Calculated properties

Task: estimate the rev-vdW-DF2 result for CH2C(O)CC(C)O* + O* -> CHC(O)CC(C)O* + OH* on Mo (321).
Answer: transition-state C–H bond length for the bond being broken 1.54 angstrom, transition-state H–O distance for the bond being formed 1.26 angstrom, modulus of the imaginary harmonic frequency of the transition structure on a rigid slab 1530 1/cm, Bader charge on the adsorbate in the transition state (net) -3.85 e and zero-point vibrational energy correction to the forward reaction barrier -0.11 eV

Q: What does rev-vdW-DF2 give for the surface reaction cyclo[C(CHC)CHCHCHCH](ads) → cyclo[C(CHC)CCHCHCH](ads) + H(ads) on Ru(0001)?
A: The transition-state C–H bond length for the bond being broken is 1.68 angstrom, the modulus of the imaginary harmonic frequency of the transition structure on a rigid slab is 846 1/cm, the Bader charge on the adsorbate in the transition state (net) is -1.06 e and the zero-point vibrational energy correction to the forward reaction barrier is -0.20 eV.

Q: What does rev-vdW-DF2 give for the reaction of adsorbed cyclo[CH(O)CHCH2CH2CHCH] with adsorbed O to adsorbed cyclo[CH(O)CHCH2CHCHCH] and OH on Ir(111) (remark: a lower path, on which other bonds change too, may exist)?
A: The transition-state C–H bond length for the bond being broken is 1.35 angstrom, the transition-state H–O distance for the bond being formed is 1.23 angstrom, the modulus of the imaginary harmonic frequency of the transition structure on a rigid slab is 1179 1/cm, the Bader charge on the adsorbate in the transition state (net) is -1.03 e and the zero-point vibrational energy correction to the forward reaction barrier is -0.14 eV.